{"compound": "rhombohedral BaPd2Au", "space_group": "R-3m, No. 166", "system": "(11-20) surface plane, thickness t = 11.6 Å", "method": "SCAN+rVV10", "E_vac − E_F [eV]": 3.70}
{"compound": "orthorhombic CaNiGa2", "space_group": "Cmcm, No. 63", "system": "(001) surface plane, thickness t = 10.3 Å", "method": "optPBE-vdW", "E_vac − E_F [eV]": 4.18}
{"compound": "tetragonal Pd5Au4Bi", "space_group": "P4/mmm, No. 123", "system": "(110) surface plane, thickness t = 4.7 Å", "method": "HSE06", "remark": "doubtful", "E_vac − E_F [eV]": 4.97}
{"compound": "rhombohedral Fe2PtNi", "space_group": "R-3m, No. 166", "system": "(10-10) surface plane, thickness t = 4.5 Å", "method": "HSE06", "E_vac − E_F [eV]": 4.59}
{"compound": "TiAl", "space_group": "R-3m", "system": "(10-11) surface, 10.0 Å film", "method": "LDA", "E_vac − E_F [eV]": 4.21}
{"compound": "tetragonal LaNi4Zn2", "space_group": "I4/mmm, No. 139", "system": "(101) surface plane, thickness t = 11.7 Å", "method": "r2SCAN", "E_vac − E_F [eV]": 4.52}
{"compound": "orthorhombic ordered Hf0.75Ti0.25Bi", "space_group": "Pmmn, No. 59", "system": "freestanding sheet, 1 ML", "method": "rVV10", "E_vac − E_F [eV]": 4.46}
{"compound": "Pd5Ag3", "space_group": "Fmmm", "system": "(110) surface, 11.4 Å film", "method": "optB88-vdW", "E_vac − E_F [eV]": 5.25}
{"compound": "orthorhombic PtAg", "space_group": "Pmmn, No. 59", "system": "(010) surface plane, thickness t = 7.1 Å", "method": "HSEsol+SOC", "E_vac − E_F [eV]": 5.21}
{"compound": "monoclinic La6C2N", "space_group": "C2/m, No. 12", "system": "(010) surface plane, thickness t = 5.5 Å", "method": "PBEsol", "E_vac − E_F [eV]": 2.58}
{"compound": "cubic HfNbMnCo", "space_group": "F-43m, No. 216", "system": "(110) surface plane, thickness t = 4.3 Å", "method": "r2SCAN", "E_vac − E_F [eV]": 4.14}
{"compound": "tetragonal ZrCoBC", "space_group": "P4/nmm, No. 129", "system": "(100) surface plane, thickness t = 5.0 Å", "method": "vdW-DF3-opt1", "E_vac − E_F [eV]": 4.51}
{"compound": "tetragonal Pt3PdNi4", "space_group": "P4mm, No. 99", "system": "(110) surface plane, thickness t = 7.6 Å", "method": "HSE06", "remark": "doubtful", "E_vac − E_F [eV]": 4.71}
{"compound": "orthorhombic Sc2PtPdGa4", "space_group": "Amm2, No. 38", "system": "(010) surface plane, thickness t = 10.6 Å", "method": "r2SCAN", "E_vac − E_F [eV]": 4.40}
{"compound": "tetragonal MoFe4", "space_group": "I4/m, No. 87", "system": "(100) surface plane, thickness t = 9.6 Å", "method": "r2SCAN", "remark": "doubtful", "E_vac − E_F [eV]": 4.38}
{"compound": "orthorhombic FePd3Cu", "space_group": "Cmcm, No. 63", "system": "(010) surface plane, thickness t = 8.9 Å", "method": "PBEsol", "E_vac − E_F [eV]": 5.01}
{"compound": "Ca2Pd2Bi", "system": "(100)-cut slab, approximately 8 Å thick, indexed in the ordered unit cell, with Ba on the outermost Ca sites", "method": "MS1", "E_vac − E_F [eV]": 1.92}
{"compound": "cubic PuRu", "space_group": "Pm-3m, No. 221", "system": "(110) surface plane, thickness t = 11.7 Å", "method": "LDA", "remark": "doubtful", "E_vac − E_F [eV]": 3.40}
{"compound": "PdCu8", "system": "(100)-cut slab, approx. thickness: 12 Å, orientation: {110} (parent cubic basis), substitution: Ag for outermost Cu", "method": "WC", "E_vac − E_F [eV]": 4.15}
{"compound": "hexagonal NbS2", "space_group": "P-6m2, No. 187", "system": "freestanding sheet, 1 ML", "method": "r2SCAN+D3(BJ)", "E_vac − E_F [eV]": 6.23}
{"compound": "Ag", "system": "(311)-cut slab, ca. 10 Å thick, outermost silver exchanged for palladium", "method": "r2SCAN", "E_vac − E_F [eV]": 4.77}
{"compound": "tetragonal FeSn4", "space_group": "P4/mcc, No. 124", "system": "(101) surface plane, thickness t = 4.2 Å", "method": "r2SCAN", "remark": "doubtful", "E_vac − E_F [eV]": 4.22}
{"compound": "monoclinic ordered AgBr0.5Cl1.5", "space_group": "Pm, No. 6", "system": "freestanding sheet, 5 monolayers", "method": "r2SCAN+D4", "remark": "doubtful", "E_vac − E_F [eV]": 7.02}
{"compound": "rhombohedral TiMo4", "space_group": "R-3m, No. 166", "system": "(0001) surface plane, thickness t = 4.5 Å", "method": "optB86b-vdW", "E_vac − E_F [eV]": 3.92}
{"compound": "tetragonal Ti2PdZn", "space_group": "I4/mmm, No. 139", "system": "(100) surface plane, thickness t = 3.8 Å", "method": "r2SCAN", "E_vac − E_F [eV]": 3.82}
{"compound": "triclinic Au3Ge2", "space_group": "P-1, No. 2", "system": "(010) surface plane, thickness t = 15.8 Å", "method": "HSE06", "E_vac − E_F [eV]": 4.51}
{"compound": "tetragonal ordered Mg0.5Zn0.5Sc", "space_group": "P4mm, No. 99", "system": "(110) surface plane, thickness t = 4.4 Å", "method": "PBEsol", "E_vac − E_F [eV]": 3.30}
{"compound": "HfIrAl2", "space_group": "Cmcm", "system": "(010) surface, 19.1 Å film", "method": "r2SCAN+SOC", "E_vac − E_F [eV]": 3.61}
{"compound": "Ti4Co3", "space_group": "P63/m", "system": "(0001) surface, 10.5 Å film", "method": "MS-B86bl", "E_vac − E_F [eV]": 3.87}
{"compound": "tetragonal FeCo8", "space_group": "I4/mmm, No. 139", "system": "(100) surface plane, thickness t = 14.8 Å", "method": "optPBE-vdW", "E_vac − E_F [eV]": 4.65}
{"compound": "monoclinic Fe6PtNi2", "space_group": "C2/m, No. 12", "system": "(100) surface plane, thickness t = 10.5 Å", "method": "PBEsol", "E_vac − E_F [eV]": 4.01}
{"compound": "Co2AsTe2", "system": "freestanding sheet", "method": "r2SCAN+SOC", "remark": "doubtful", "E_vac − E_F [eV]": 4.68}